{"compound": "TiCu2Zn", "space_group": "P4/mmm, #123", "method": "GGA-PBEsol", "remark": "without LO-TO splitting", "highest phonon wavenumber at q = 0 (without LO–TO splitting) [cm-1]": 258}
{"compound": "CaYZn2Ga4", "space_group": "Amm2, #38", "method": "PET-MAD-S 1.6 (machine-learned potential)", "remark": "without LO-TO splitting", "highest phonon wavenumber at q = 0 (without LO–TO splitting) [cm-1]": 226}